Simulation summary

LaPtGaSi (Cmcm, No. 63); GGA-PBEsol; lowest optical phonon at the zone centre (negative if imaginary): 73.71 cm⁻¹